{"compound": "pristine GaAs (110) facet", "system": "surface As atom (bonded to 3 Ga, and to Ru of the adsorbate; 0.1 Å below the adsorbate-free surface's top heavy atom) beside intact adsorbed RuO4, at a coverage of 0.74/nm²", "method": "HSE06 ΔSCF on r2SCAN+rVV10 geometries", "remark": "its lab check passed, but had no case like this; partly dissociated, with a bond stretched by over 18%; a bond of the surface opens", "As 3d5/2 chemical shift referenced to the substrate's own As 3d5/2 line [eV]": 0.59}